- Sr3Y8PdF32 (Cm, no. 8): r2SCAN shear modulus 36 GPa, Young's modulus 91 GPa
- Sc6Pd7Al16 (Fm-3m, no. 225): r2SCAN shear modulus 68 GPa, Young's modulus 171 GPa
- Y2Hf2N3F2 (R-3m, no. 166): r2SCAN shear modulus 68 GPa, Young's modulus 163 GPa
- Ag12Te (P4/nmm, no. 129): r2SCAN+rVV10 shear modulus 23 GPa, Young's modulus 65 GPa
- α-silver(II) sulfate (C2/c, no. 15): r2SCAN shear modulus 21 GPa, Young's modulus 52 GPa
- Mg2HgS3 (Cmc21): r2SCAN+rVV10 shear modulus 18 GPa, Young's modulus 49 GPa
- Zr13Te18 (P-31m): r2SCAN+D3 shear modulus 27 GPa, Young's modulus 68 GPa
- MnP4O11 (Cmme, no. 67): r2SCAN+U+rVV10 shear modulus 15 GPa, Young's modulus 39 GPa
- ThAu2InAl (P4/nmm, no. 129): r2SCAN shear modulus 38 GPa, Young's modulus 103 GPa
- ZrBS (Cmcm, no. 63): r2SCAN+rVV10 shear modulus 61 GPa, Young's modulus 143 GPa
- Zr2GaSb3 (P-4m2, no. 115): r2SCAN shear modulus 67 GPa, Young's modulus 164 GPa
- TiGeTe (P4/nmm, no. 129): r2SCAN shear modulus 32 GPa, Young's modulus 76 GPa
- Hf6Nb43Ge23 (Pm): r2SCAN shear modulus 91 GPa, Young's modulus 234 GPa
- NaY12Zr2MoO24 (R-3, no. 148): r2SCAN shear modulus 61 GPa, Young's modulus 160 GPa
- PmAlO3 (R-3c, no. 167): r2SCAN shear modulus 129 GPa, Young's modulus 320 GPa
- Na12(CN2)5 (C2/m, no. 12): r2SCAN+rVV10 shear modulus 13 GPa, Young's modulus 35 GPa
- Li2VCl6 (R-3, no. 148): r2SCAN+rVV10 shear modulus 12 GPa, Young's modulus 30 GPa
- Hf2SbN (P63/mmc): r2SCAN shear modulus 67 GPa, Young's modulus 176 GPa
- ThCo3 (R-3m): r2SCAN shear modulus 40 GPa, Young's modulus 107 GPa
- Zr3NbC4 (R-3m, no. 166): r2SCAN shear modulus 187 GPa, Young's modulus 449 GPa
- Ca2Sc2InO2 (I4/mmm): r2SCAN shear modulus 51 GPa, Young's modulus 128 GPa
- Zr5Sb4 (P6_3/mcm, no. 193): PBEsol shear modulus 57 GPa, Young's modulus 148 GPa
- PbGe6O14 (C2/m, no. 12): r2SCAN+rVV10 shear modulus 127 GPa, Young's modulus 323 GPa
- 2H-barium nickelate: r2SCAN shear modulus 29 GPa, Young's modulus 80 GPa
- Mg15AlTe16 (C2/m, no. 12): r2SCAN shear modulus 12 GPa, Young's modulus 33 GPa
- ZnInBr3 (Pnma): r2SCAN+rVV10 shear modulus 11 GPa, Young's modulus 28 GPa
- B3AsO6 (C2, no. 5): r2SCAN+rVV10 shear modulus 42 GPa, Young's modulus 103 GPa
- zinc-blende gallium antimonide (F-43m, no. 216): r2SCAN+rVV10 shear modulus 35 GPa, Young's modulus 87 GPa; vs experiment: shear modulus 35.4 GPa (zincblende, isotropic polycrystal average), Young's modulus 76 GPa (sphalerite)
- Sr2LaAl2O7 (I4/mmm, no. 139): r2SCAN shear modulus 75 GPa, Young's modulus 194 GPa
- Ba2Pt3Ag8Cd6 (R-3m, no. 166): r2SCAN shear modulus 27 GPa, Young's modulus 72 GPa
- Co3Ni2Al4Si2 (Immm): r2SCAN shear modulus 103 GPa, Young's modulus 259 GPa
- Bi7Ni4AsO24 (P2/c): r2SCAN+U shear modulus 69 GPa, Young's modulus 180 GPa